1. AlBa2NbO6 [Fm-3m, cubic], +2% biaxial strain in (111), no Poisson relaxation: mBEEF (remark: doubtful: the result may have an error that comes from the set-up or the analysis) directional harmonic mean hole mass ⟨1/mh*⟩⁻¹ 1.386 m0